DFT results

trigonal AuCu2I3 (P3m1, #156) / PET-OMAD-S (machine-learned potential) / elastic stiffness constant C44: 10.87 GPa
cubic MgPd (Pm-3m, #221), on the lattice of MgAg / r2SCAN+rVV10 / theoretical bandgap: 0.00 eV